* pristine Mo(110), surface Mo atom (bonded to H and 10 Mo, and to C of the adsorbate; level with the adsorbate-free surface's top heavy atom; one of 2 alike) beside reacted NiCp2 (split into C10H9Ni (on Mo) and H (on Mo)), adsorption density 0.89 nm⁻²: RPBE ΔSCF on r2SCAN+rVV10 geometries (remark: its lab check passed, but had no case like this; other products may be lower) Mo 3d5/2 core-level binding energy relative to E_F (calibrated against one experimental peak) 227.70 eV, ΔE_B(Mo 3d5/2) relative to the substrate line -0.20 eV